Calculated properties

r2SCAN run on Ge2Sb2Se2Te3 (#8), ε_[100] = +1.5%, uniaxial finished: mean atomic volume = 30.8 Å3/atom
PBEsol run on gaspéite (nickel carbonate) (remark: not the ground state) finished: magnetic moment per atom = 0.40 μB per atom
PBE+D3 run on hexagonal lithium zinc antimonide, under an applied pressure of 1.5 GPa finished: mean atomic volume = 19.8 Å3/atom
TPSS run on YErV2O8 (#82), under biaxial strain of +3% in the (001) plane finished: magnetic moment per atom = 0.25 μB per atom
RPBE run on Hf2ZrTaSi4 (#25) (remark: doubtful: it includes the strain energy of another functional's geometry) finished: enthalpy of formation = -0.38 eV atom⁻¹
optB88-vdW run on YScAlN3 (#156) finished: mean atomic volume = 11.5 Å3/atom
PBEsol run on NaLaTi2O6 (sodium lanthanum titanate) (#123) finished: enthalpy of formation = -3.17 eV atom⁻¹
PBEsol run on RbMg4ScAs4 (#10) finished: distance from rubidium to the closest atom in its first coordination shell = 3.151 Å, d_max from Rb to its first coordination shell = 3.727 Å
rev-vdW-DF2 run on CoAgNi (#156) (remark: doubtful) finished: magnetic moment per atom = 0.00 μB per atom
PBE run on simple cubic antimony, under an applied pressure of 1.5 GPa finished: density of states at the Fermi level = 0.477 states/eV per atom, mean Fermi speed = 16.11 10⁵ m/s
PBEsol run on α-NaFeO2-type SrHfN2 finished: mean atomic volume = 14.0 Å3/atom
revPBE run on EuZn2PAs (#156), under +3.6% shear between [11-20] and [1-100] finished: largest atomic spin magnetic moment = 6.746 μB